DFT results

Compound; System; Functional; Remark; Stable charge state at the VBM of 4H-SiC [e]; Equilibrium charge state at E_F = E_C in 4H-SiC [e]
Si_C defect near the SiO2/4H-SiC interface, polar-face model 3; 3.0 Å into the 4H-SiC from interface 2, the C face, (000-1), of 4H-SiC against SiO2, at a site bonded to 4 Si; r2SCAN; "one site in one model; shallow levels aren't counted"; 1; 0.00